DFT results

Calculations on ordered Mg4.5Cd0.5Au3 (P1) (pair arrangement: intermediate) with PET-OMAD-S (machine-learned potential) yield a pair association energy (negative favors association) of 0.156 eV. With r2SCAN+rVV10, we obtain for Mg substituting for Ag in Au5Ag (P4/mmm) (1 in 4) a substitution energy of -1.1 eV.